Computed values

| compound | functional | remark | energy relative to the C2/m structure [meV/atom] |
|---|---|---|---|
| anatase (TiO₂) | PBE | doubtful: it includes the strain energy of another functional's geometry | 4.46 |